Computed values

GGA-PBEsol predicts that a Bi_Sb center in Pd2SbTe3 (space group P-3, trigonal) (1/6 substitution) has a D(E) averaged from about 0.4 eV below to about 0.4 eV above E_F of 0.461 states/eV per atom. r2SCAN meta-GGA predicts that the (100) face of ordered Hg0.5Zn0.5Te (space group Pmn2_1, orthorhombic) (film thickness 8.9 Å) has an ionization potential of 5.30 eV. HSEsol predicts that Cd4O2TeSe (space group I-4, tetragonal) has a computed band-gap energy of 0.65 eV. HSE06 hybrid DFT predicts that a Pt_Co center in HfCo2Al5 (space group I4/mmm, tetragonal) (1/8 substitution) has a substitutional energy of -1.39 eV. BEEF-vdW predicts that the (100) face of HfCoSi (space group P4/nmm, tetragonal) (film thickness 7.4 Å) (remark: doubtful: it includes the strain energy of another functional's geometry) has a specific surface energy of 2.58 J/m². PBEsol+DMFT gives the (100) face of MnFeCoNi (space group I-4m2, tetragonal) (film thickness 5.2 Å) a highest long-lived on-site d-electron moment in the paramagnetic (PM) phase of 3.773 μ_B and a largest instantaneous d-electron local moment of 3.879 μ_B. GGA-PBEsol predicts that TiNbRh6In4 (space group I4/mmm, tetragonal) has a D(E) averaged from about 0.4 eV below to about 0.4 eV above E_F of 0.740 states/eV per atom, an arithmetic mean of the Voigt and Reuss shear moduli of 34.11 GPa, an E_VRH of 95.76 GPa, a highest Γ-point phonon frequency of the simulation cell of 261.8 cm⁻¹, an enthalpy of mixing ΔH_mix from the P4/mmm end members TiRh3In2 and NbRh3In2 of 23.85 meV/atom and a Poisson's ratio ν_H in the Hill approximation of 0.404. HSE06 hybrid DFT predicts that the (11-20) face of InSiO3 (space group P-31m, trigonal) (film thickness 4.8 Å) has a specific surface energy of 0.82 J/m².